First-principles data

Task: estimate the transition-state theory on r2SCAN+rVV10 result for the reaction [C2H5S]* + MoO2Cl2 → Cl* + [C2H5S]MoO2Cl at a full inhibitor layer of ethanethiol (bound by EtSH + OH* → C2H5S* + H2O; 4.5 per nm²) on amorphous Al₂O₃ with 7.2 OH/nm² (1.11 nm² cell, gas at 10 Pa) (remark: not checked against measurements; one patch of a glass that a learned potential made; the slab has a lower form; with estimated vibrations).
Answer: Arrhenius activation energy of the reaction from the adsorbed state at 400 °C 0.59 eV, base-10 logarithm of the Arrhenius A factor for reaction from the adsorbed precursor state in s⁻¹ at 400 °C 13.2, log k (base 10, k in s⁻¹) for the surface reaction from the adsorbed state at 400 °C 8.8, common logarithm of the rate coefficient for the reverse process (per second) at 400 °C 7.9 and log10 of the reactive sticking probability at 400 °C -3.2

Task: estimate the transition-state theory on rev-vdW-DF2//r2SCAN+rVV10 result for the reaction [C5H7O2]* + MoO2Cl2 → Cl* + [C5H7O2]MoO2Cl at a full inhibitor layer of acetylacetone (enol) (bound by Hacac + NH2* → C5H7O2* + NH3; 3.4 per nm²) on amorphous Si₃N₄ with 4.3 NH₂ and 4.3 NH per 100 Å² of surface (1.16 nm² cell, gas at 10 Pa) (remark: not checked against measurements; a higher saddle may lie on the way; its edge-sharing tetrahedra may be unusually reactive; one patch of a glass that a learned potential made; the slab has a lower form; with estimated vibrations).
Answer: Arrhenius activation energy of the reaction from the adsorbed state at 400 °C 3.41 eV, log k (base 10, k in s⁻¹) for the surface reaction from the adsorbed state at 400 °C -12.3, common logarithm of the rate coefficient for the reverse process (per second) at 400 °C -5.0 and log10 of the reactive sticking probability at 400 °C -24.4

Q: What does transition-state theory on ωB97M-V//r2SCAN+rVV10 give for the reaction O-H* + Hf(NMe2)4 → O-Hf(NMe2)3* + HNMe2 (Hf(NMe2)4 = tetrakis(dimethylamido)hafnium) at a full inhibitor layer of 2,2,6,6-tetramethyl-3,5-heptanedione (enol) (bound by Hthd + OH* → C11H19O2* + H2O; 1.4 per nm²), less one molecule per cell, on amorphous SiO₂ with 4.1 OH/nm² (1.45 nm² cell, gas at 10 Pa) (remark: not checked against measurements; from a constrained structure, not a true saddle; one patch of a glass that a learned potential made; the slab has a lower form; with estimated vibrations)?
A: The Arrhenius activation energy of the reaction from the adsorbed state at 250 °C is 0.24 eV, the log k (base 10, k in s⁻¹) for the surface reaction from the adsorbed state at 250 °C is 10.8 and the log10 of the reactive sticking probability at 250 °C is -0.3.

Task: estimate the transition-state theory on ωB97M-V//r2SCAN+rVV10 result for the reaction OH* + BuSH → SBu* + H2O (BuSH = butanethiol) on OH/H-terminated Si(100)-(2×1) (one of each per dimer, all OH on the same side of the dimer row) (1.18 nm² cell, gas at 10 Pa) (remark: r2SCAN+rVV10 missed its lab check on sticking probabilities).
Answer: Arrhenius activation energy of the reaction from the adsorbed state at 250 °C 1.15 eV, log k (base 10, k in s⁻¹) for the surface reaction from the adsorbed state at 250 °C 0.8, common logarithm of the rate coefficient for the reverse process (per second) at 250 °C 1.3 and log10 of the reactive sticking probability at 250 °C -11.9

Task: estimate the transition-state theory on rev-vdW-DF2//r2SCAN+rVV10 result for the reaction Mo(cht)(CO)3 → C10H7MoO3* + H* (by C-H scission; Mo(cht)(CO)3 = tricarbonyl(cycloheptatriene)molybdenum) at a full inhibitor layer of bis(dimethylamino)dimethylsilane (bound by SiMe2(NMe2)2 → SiC4H12N* + C2H6N*; 1.3 per nm²) on bare (110) face of tungsten (1.48 nm² cell, gas at 10 Pa) (remark: not checked against measurements; from a constrained structure, not a true saddle; the inhibitors move aside, over an unknown barrier; the top may be a constrained point on the way into the layer; with estimated vibrations).
Answer: Arrhenius activation energy of the reaction from the adsorbed state at 250 °C 1.27 eV, log k (base 10, k in s⁻¹) for the surface reaction from the adsorbed state at 250 °C -3.4, common logarithm of the rate coefficient for the reverse process (per second) at 250 °C -1.9 and log10 of the reactive sticking probability at 250 °C -17.5

Task: estimate the transition-state theory on r2SCAN+rVV10 result for the reaction Ru(EtCp)(dmpd) → C14H19Ru* + H* (by C-H scission; Ru(EtCp)(dmpd) = (2,4-dimethylpentadienyl)(ethylcyclopentadienyl)ruthenium) at a full inhibitor layer of butanal (bound by butanal → C4H7O* + ½ H2; 3.8 per nm²) on bare (0001) face of ruthenium (1.57 nm² cell, gas at 10 Pa) (remark: not checked against measurements; with estimated vibrations).
Answer: Arrhenius activation energy of the reaction from the adsorbed state at 250 °C 1.13 eV, base-10 logarithm of the Arrhenius A factor for reaction from the adsorbed precursor state in s⁻¹ at 250 °C 14.0, log k (base 10, k in s⁻¹) for the surface reaction from the adsorbed state at 250 °C 3.1, common logarithm of the rate coefficient for the reverse process (per second) at 250 °C 10.6 and log10 of the reactive sticking probability at 250 °C -9.8

Q: What does transition-state theory on r2SCAN+rVV10 give for the reaction Ru(tmm)(CO)3 → Ru(tmm)(CO)2* + CO (Ru(tmm)(CO)3 = tricarbonyl(trimethylenemethane)ruthenium) at a full inhibitor layer of acetic acid (bound by AcOH + OH* → C2H3O2* + H2O; 3.9 per nm²) on amorphous Ta₂O₅ with 4.7 OH/nm² (1.27 nm² cell, gas at 10 Pa) (remark: not checked against measurements; an unconfirmed saddle; one patch of a glass that a learned potential made; the reference layer relaxed to a lower form; the slab has a lower form; with estimated vibrations)?
A: The Arrhenius activation energy of the reaction from the adsorbed state at 250 °C is 1.77 eV, the base-10 logarithm of the Arrhenius A factor for reaction from the adsorbed precursor state in s⁻¹ at 250 °C is 13.2, the log k (base 10, k in s⁻¹) for the surface reaction from the adsorbed state at 250 °C is -3.9, the common logarithm of the rate coefficient for the reverse process (per second) at 250 °C is 9.0 and the log10 of the reactive sticking probability at 250 °C is -14.1.

Q: What does transition-state theory on HSE06-D3(BJ)//r2SCAN+rVV10 give for the reaction C5H7O2* + H2O → Hacac + OH* at a full inhibitor layer of acetylacetone (enol) (bound by Hacac + OH* → C5H7O2* + H2O; 2.8 per nm²) on wurtzite CoO(0001) with 5.7 bridging OH per nm² (a model of native cobalt oxide) (1.40 nm² cell, gas at 10 Pa) (remark: r2SCAN+rVV10 missed its lab check on layers' densities and losses; a higher saddle may lie on the way; a lower path may exist; includes a rearrangement of the surface; the saddle may be that of another motion)?
A: The Arrhenius activation energy of the reaction from the adsorbed state at 250 °C is 1.63 eV and the log k (base 10, k in s⁻¹) for the surface reaction from the adsorbed state at 250 °C is -2.0.

Task: estimate the transition-state theory on r2SCAN+rVV10 result for the reaction O-H* + HfCp(NMe2)3 → O-Hf(C5H5)(NMe2)2* + HNMe2 (HfCp(NMe2)3 = (cyclopentadienyl)tris(dimethylamido)hafnium) at a full inhibitor layer of iodoethane (bound by EtI → C2H5* + I*; 1.7 per nm²) on amorphous HfO₂ with 6.7 OH/nm² (1.19 nm² cell, gas at 10 Pa) (remark: not checked against measurements; from a constrained structure, not a true saddle; one patch of a glass that a learned potential made; with estimated vibrations).
Answer: Arrhenius activation energy of the reaction from the adsorbed state at 250 °C 0.71 eV, base-10 logarithm of the Arrhenius A factor for reaction from the adsorbed precursor state in s⁻¹ at 250 °C 8.1, log k (base 10, k in s⁻¹) for the surface reaction from the adsorbed state at 250 °C 1.2 and log10 of the reactive sticking probability at 250 °C -8.9

Q: What does transition-state theory on optB88-vdW//r2SCAN+rVV10 give for the reaction Mo(MeCp)(CO)2(NO) → O* + C8H7MoNO2* (Mo(MeCp)(CO)2(NO) = dicarbonyl(methylcyclopentadienyl)(nitrosyl)molybdenum) at a full inhibitor layer of (dimethylamino)trimethylsilane (bound by SiMe3(NMe2) → SiC5H14N* + ½ H2; 2.0 per nm²) on bare (110) face of molybdenum (1.54 nm² cell, gas at 10 Pa) (remark: not checked against measurements; from a constrained structure, not a true saddle; the inhibitors move aside, over an unknown barrier; the rate leaves out the wait in a deeper state, so may be far too fast; the top may be a constrained point on the way into the layer; with estimated vibrations)?
A: The Arrhenius activation energy of the reaction from the adsorbed state at 250 °C is 0.40 eV, the log k (base 10, k in s⁻¹) for the surface reaction from the adsorbed state at 250 °C is 8.2, the common logarithm of the rate coefficient for the reverse process (per second) at 250 °C is -45.1 and the log10 of the reactive sticking probability at 250 °C is -4.5.

Task: estimate the transition-state theory on rev-vdW-DF2//r2SCAN+rVV10 result for the reaction RuCp2 → C10H9Ru* + H* (by C-H scission, on the surface's metal atoms; RuCp2 = bis(cyclopentadienyl)ruthenium) at a full inhibitor layer of bis(dimethylamino)dimethylsilane (bound by SiMe2(NMe2)2 → SiC4H12N* + C2H6N*; 1.1 per nm²), less one molecule per cell, on pristine (100) surface of TiN (1.78 nm² cell, gas at 10 Pa) (remark: not checked against measurements; an unconfirmed saddle; with estimated vibrations).
Answer: Arrhenius activation energy of the reaction from the adsorbed state at 250 °C 0.84 eV, log k (base 10, k in s⁻¹) for the surface reaction from the adsorbed state at 250 °C 4.7 and log10 of the reactive sticking probability at 250 °C -6.0

Q: What does transition-state theory on optB88-vdW//r2SCAN+rVV10 give for the reaction O-H* + MoCl5 → O-MoCl4* + HCl at a full inhibitor layer of aniline (bound by aniline + OH* → C6H6N* + H2O; 2.7 per nm²) on amorphous MoO3 with 4.1 OH per nm² (a model of molybdenum's native oxide) (1.46 nm² cell, gas at 10 Pa) (remark: not checked against measurements; a higher saddle may lie on the way; a structure isn't fully relaxed; from a constrained structure, not a true saddle; one patch of a glass that a learned potential made; with estimated vibrations)?
A: The Arrhenius activation energy of the reaction from the adsorbed state at 400 °C is 0.66 eV, the log k (base 10, k in s⁻¹) for the surface reaction from the adsorbed state at 400 °C is 8.3, the common logarithm of the rate coefficient for the reverse process (per second) at 400 °C is 9.0 and the log10 of the reactive sticking probability at 400 °C is -0.4.